Computed values

GGA-PBEsol gives CuGa₂AsSe₂ (I4̄m2, tetragonal) a ΔHf of -0.40 eV per atom.
RPA@r²SCAN gives CoAl₂ (I4/mmm, tetragonal) a ΔHf of -0.36 eV per atom.
vdW-DF3-opt2 predicts that CaSrZn₂Sn₂ (P3̄m1, trigonal) (remark: doubtful: it includes the strain energy of another functional's geometry) has a ΔHf of -0.57 eV per atom.
HSE06 hybrid DFT gives Ni₈As₂P (C2/m, monoclinic) a ΔHf of -0.33 eV per atom.
MS-B86bl predicts that Sr₂Ru₂CP₂ (C2/m, monoclinic) (remark: doubtful: it includes the strain energy of another functional's geometry) has a ΔHf of -0.64 eV per atom.
DFT-LDA gives Cu₂AlGaO₄ (P6̄m2, hexagonal) a ΔHf of -2.02 eV per atom.
r2SCAN meta-GGA predicts that Mg2BeS2Te (Cmc21) has a ΔHf of -1.24 eV per atom.
GGA-PBEsol gives Pb₃HgSSe₃ (Cm, monoclinic) a ΔHf of -0.42 eV per atom.